DFT results

Crystal; Space group; Case; Functional; Remark; Result
ordered GaAs0.25Sb0.75; Cm; (010) facet, 10.6 Å thick; SevenNet-0 (machine-learned potential); -; surface energy 0.4 J/m²
Li4AlTaO6; Amm2; (010) facet, 15.5 Å thick; LDA; -; electron affinity 2.3 eV
ordered Zr0.5Ti0.5O2; -; film with its surfaces parallel to the (100) planes, thickness ≈ 10 Å, Se substituted for the outermost O; PBE; -; calculated smallest direct gap 2.099 eV
AlSb; F-43m; (110) surface, 8.7 Å film; PBE; doubtful: it includes the strain energy of another functional's geometry; surface energy 0.5 J/m²
TaMoN2; P-3m1; (10-10) facet, 9.9 Å thick; PBEsol; -; work function 4.3 eV
D023-ZrGa3; I4/mmm; (100) facet, 10.0 Å thick; PBE; -; "mean distance to the nearest neighbour 2.751 Å; distance between the film's outermost nuclei 8.480 Å; shortest distance between two atoms 2.609 Å"
ordered PtGe0.5Si0.5; Pmn2_1; (100) facet, 7.3 Å thick; LDA; doubtful: it includes the strain energy of another functional's geometry; surface energy 1.7 J/m²
LiZnPTe3Se; P1; -; PET-OMAD-S (machine-learned potential); doubtful: the cells may differ in a second way, such as a distortion that only some of them made, so their differences needn't come from the stated change; volume 28 Å³ per atom
MnFe3; P4/mmm; -; PBEsol; -; "lattice constant a 3.945 Å; lattice constant c 2.755 Å"
Ba2TiRuO6; P4/mmm; -; r²SCAN; -; "elastic constant C33 333.0 GPa; elastic constant C44 115.7 GPa"
LaPd2Sb2; P4/nmm; substitutional lithium on the palladium site (4-fold site), x_Li = 12.5%; r²SCAN; -; "lattice constant a 4.670 Å; lattice constant c 10.56 Å; mean distance from the doped site to its 4 nearest neighbours 2.709 Å; change in volume per atom 0.244 %"
MgIn2; -; film with its surfaces parallel to the (010) planes, t_film ≈ 9 Å, surface ∥ parent {001}_tet, Ga replacing the outermost In; LDA; -; density of states within about 0.2 eV of the Fermi level 0.398 states/eV per atom
Ti3VSi2C2; P3m1; neutral C vacancy (next to 6 Ti), 32-atom cell; r2SCAN+D3(BJ)-ATM; -; density of states within about 0.4 eV of the Fermi level 0.522 states/eV per atom
Y2O3; R-3c; neutral hydrogen interstitial, calculated in a cell of 30 atoms; WC; -; "net spin moment of the cell 1 μB; largest spin moment on one atom 0.166 μB"
HfTiS2Se2; P2/m; two-dimensional structure, 1 monolayer; PBE; -; work function 5.4 eV
ordered W0.5Mo0.5C; Pmm2; neutral carbon vacancy (next to 4 Mo and 2 W), 32-atom simulation cell, with respect to the elemental phases; PW91; doubtful: it includes the strain energy of another functional's geometry; formation energy 2.3 eV
Y2ScInF12; I-42m; -; PBEsol; -; volume 19 Å³ per atom
InAlB2Sb4; Cm; (010) surface, 8.1 Å film; PBE+D3(BJ); -; electron affinity 4.3 eV
ordered Ta0.375Nb0.625N; P3m1; substitutional oxygen on the nitrogen site (site 1 of 8), x_O = 4.17%; optB88-vdW; -; density of states within about 0.4 eV of the Fermi level 0.091 states/eV per atom
InS; P6_3/mmc; two-dimensional structure, 3L; HSE06; -; electron affinity 4.3 eV
La5Sn3; P6_3/mcm; neutral lanthanum vacancy (15-fold site), calculated in a cell of 32 atoms; LDA; -; density of states within about 0.4 eV of the Fermi level 1.021 states/eV per atom
ordered GaSe0.75S0.25; P3m1; substitutional arsenic on the selenium site (site 2 of 3), site fraction 1/12; PBE+D3(BJ); -; "lattice constant a 3.759 Å; lattice constant c 15.57 Å; mean distance from the doped site to its 3 nearest neighbours 2.413 Å; change in volume per atom -0.981 %"
InGa3Se4; Cm; sheet, 2 layers; PBE+D3(BJ); -; electron effective mass 0.14 electron masses
PdNiGeSi; P21/m; (010) surface, 5.1 Å film; PBEsol; doubtful; density of states within about 0.2 eV of the Fermi level 0.414 states/eV per atom